DFT-r2SCAN predicts that tetragonal indium gallium aluminum arsenide (In2Ga2AlAs5) in No. 119 (biaxially strained by -0.8% in the (001) plane) has a calculated band gap of 0.78 eV.

DFT-HSE06 gives tetragonal MgMnNi4Au2N2 in No. 139 (biaxially strained by -2% in the (100) plane) (remark: not the ground state) a calculated band gap of 0.00 eV.

r2SCAN+rVV10 predicts that trigonal SnB2O3H2 in No. 157 (constrained to the SnB2O3F2 lattice) has a mean distance to the nearest neighbour of 1.449 Å and a mean distance from the H site to its first shell of neighbours of 1.232 Å.

PBE0 gives monoclinic Sr-Zn-Cd-Bi compound Sr4ZnCdBi4 in No. 8 (biaxially strained by +3.6% in the (001) plane, cell otherwise fixed) an energy relative to the unstrained cell of 22.82 meV/atom and a mean in-plane stress, positive in tension of 2.663 GPa.

DFT-r2SCAN predicts that cubic boron arsenide in No. 216 (uniaxial [001] strain of -3%) has a lowest optical phonon at the zone centre (negative if imaginary) of 707.6 cm⁻¹.

DFT-HSE06 gives orthorhombic Mo-Pd compound MoPd3 in No. 25 (remark: doubtful: it includes the strain energy of another functional's geometry) an energy of formation of -0.01 eV per atom.

DFT-PBEsol predicts that orthorhombic Zr-Cr-Ir-Pt compound Zr6Cr3IrPt2 in No. 65 (remark: doubtful: it relaxed to a cell whose proportions differ from the given one's by over 8%) has a net moment of 0.14 μB per atom.

DFT-PBEsol predicts that rhombohedral cesium rubidium bromide (CsRbBr2) in No. 166 has a static permittivity of 5.6.